r2SCAN+rVV10 predicts that RbCePdTe3 (P21/m) has a nearest neighbours (Pd–Te) of 2.65 Å, a nearest neighbours (Ce–Te) of 3.05 Å and a nearest neighbours (Rb–Te) of 3.64 Å.
r2SCAN predicts that ZrPdPtZn (F-43m) has a nearest neighbours (Pd–Zn) of 2.77 Å, a nearest neighbours (Zr–Pd) of 2.77 Å and a nearest neighbours (Zr–Pt) of 2.77 Å.
r2SCAN gives LaMgAl (P63/mmc) a nearest neighbours (La–Al) of 3.05 Å and a nearest neighbours (Mg–Mg) of 3.27 Å.
r2SCAN predicts that Mg2Pd5Cu (Pbam) has a nearest neighbours (Pd–Cu) of 2.57 Å and a nearest neighbours (Mg–Pd) of 2.67 Å.
r2SCAN predicts that Ba4PdPt3 (Pmm2) has a nearest neighbours (Pd–Pt) of 2.83 Å, a nearest neighbours (Pt–Pt) of 2.91 Å and a nearest neighbours (Ba–Pt) of 3.28 Å.
r2SCAN+rVV10 gives Rb3Au3As2 (R-3m) a nearest neighbours (Au–As) of 2.50 Å, a nearest neighbours (Rb–As) of 3.38 Å and a nearest neighbours (Rb–Au) of 3.59 Å.
r2SCAN+rVV10 predicts that SrCeCuTe3 (Cmcm) has a nearest neighbours (Cu–Te) of 2.64 Å, a nearest neighbours (Ce–Te) of 3.14 Å and a nearest neighbours (Sr–Te) of 3.34 Å.
r2SCAN predicts that Ba3LaAu2Ga6 (P6/mmm) has a nearest neighbours (Ga–Ga) of 2.48 Å, a nearest neighbours (Au–Ga) of 2.69 Å, a nearest neighbours (La–Ga) of 3.43 Å and a nearest neighbours (Ba–Au) of 3.51 Å.